{"compound": "trigonal AlBaIO₆", "space_group": "P312, no. 149", "method": "hybrid DFT (HSE06)", "calculated least direct gap [eV]": 4.91, "calculated band gap with spin-orbit coupling [eV]": 4.77, "calculated least direct gap with spin-orbit coupling [eV]": 4.89}
{"compound": "MnAs2O7", "space_group": "P21", "method": "hybrid DFT (HSE06)", "calculated least direct gap [eV]": 3.26}
{"compound": "triclinic Rb₇GdFe₆O₃₄P₈", "space_group": "P1̄, no. 2", "method": "r2SCAN+U", "calculated least direct gap [eV]": 2.60}
{"compound": "BaSr3Sn2", "space_group": "Pmc21", "method": "hybrid DFT (HSE06)", "calculated least direct gap [eV]": 0.59, "calculated band gap with spin-orbit coupling [eV]": 0.54, "calculated least direct gap with spin-orbit coupling [eV]": 0.54}
{"compound": "monoclinic VNp₂Cs₂Se₆", "space_group": "C2/m, no. 12", "method": "hybrid DFT (HSE06)", "calculated least direct gap [eV]": 1.45}
{"compound": "monoclinic Pb₂TlBrCl₄", "space_group": "C2/m, no. 12", "method": "hybrid DFT (HSE06)", "calculated least direct gap [eV]": 3.70, "calculated band gap with spin-orbit coupling [eV]": 3.12, "calculated least direct gap with spin-orbit coupling [eV]": 3.16}
{"compound": "La2NH3", "space_group": "C2/m", "method": "hybrid DFT (HSE06)", "calculated least direct gap [eV]": 2.66, "calculated band gap with spin-orbit coupling [eV]": 2.39}
{"compound": "orthorhombic LuCmSe₃", "space_group": "Cmcm, no. 63", "method": "hybrid DFT (HSE06)", "calculated least direct gap [eV]": 1.16, "calculated band gap with spin-orbit coupling [eV]": 1.09}
{"compound": "monoclinic CuBiIO₆", "space_group": "C2/c, no. 15", "method": "hybrid DFT (HSE06)", "calculated least direct gap [eV]": 3.18, "calculated band gap with spin-orbit coupling [eV]": 2.89}
{"compound": "orthorhombic LiBr·H₂O", "space_group": "Pmma, no. 51", "method": "hybrid DFT (HSE06)", "calculated least direct gap [eV]": 5.89, "calculated band gap with spin-orbit coupling [eV]": 5.75}
{"compound": "Sr5GeSb2", "space_group": "Pnma", "method": "hybrid DFT (HSE06)", "calculated least direct gap [eV]": 0.86, "calculated band gap with spin-orbit coupling [eV]": 0.81, "calculated least direct gap with spin-orbit coupling [eV]": 0.81}
{"compound": "monoclinic In₂S₅", "space_group": "C2/c, no. 15", "method": "hybrid DFT (HSE06)", "calculated least direct gap [eV]": 1.92, "calculated band gap with spin-orbit coupling [eV]": 1.92}